compound  symmetry  case  functional  remark  result
BeZn4Te5  I-4m2, No. 119  -  PBEsol  -  volume 26.7 Å³/atom
Hf2GaSb3  P-4m2  at 4.5 GPa  r2SCAN  -  volume 21.2 Å³/atom
PdPtGe  P4/nmm, No. 129  -  LDA  -  volume 15.3 Å³/atom
PbCd3Se2Te2  Cm, No. 8  -  HSE06  -  average electron effective mass 0.25 m_0
Na5CuO2Te  P4/mmm, No. 123  -  r2SCAN  -  lattice parameter along the a axis 4.687 Å; lattice constant c 8.335 Å; density ρ 3.066 g/cc; mean nearest-neighbour (NN) spacing 2.261 Å
BaAsF  Cmcm  -2% biaxial strain in the (001) plane  PET-MAD-S 1.6 (machine-learned potential)  -  lowest optical phonon frequency at Γ (imaginary shown as negative) 79.09 1/cm
TiCrSe2  P-31m, No. 162  -  r2SCAN  doubtful  volume 18.7 Å³/atom
Ti4AgSiN2  P-6m2, No. 187  -  r2SCAN  -  ρ(300 K) 32.2 μΩ-cm
Ta2CoAl3  R-3m, No. 166  -  TM  -  DOS within ~0.2 eV of EF 0.779 states/eV per atom
KRbLaYTe4  P2/m  +1.6% biaxial strain in the (001) plane  PBEsol  -  lowest optical phonon frequency at Γ (imaginary shown as negative) 45.07 1/cm
HfIn3N4  Pm-3m, No. 221  +0.8% equibiaxial strain in (110)  PBEsol  -  lowest optical phonon frequency at Γ (imaginary shown as negative) 89.27 1/cm
MgGeF4  Amm2, No. 38  -  r2SCAN  -  ΔHf -2.76 eV atom⁻¹
In2Ga3P4Sb  R3m, No. 160  -  PBEsol  -  ΔHf -0.22 eV atom⁻¹
AlBN2  P3m1  +0.5% biaxial strain in the (0001) plane  r2SCAN  -  volume 8.3 Å³/atom
SnGe6Si  I-4  +1% biaxial strain in the (001) plane  PBEsol  -  lowest optical phonon frequency at Γ (imaginary shown as negative) 67.95 1/cm
CdSO4  Pmn21  on the lattice of MgSO4  HSE06  -  calculated VBM–CBM gap 6.01 eV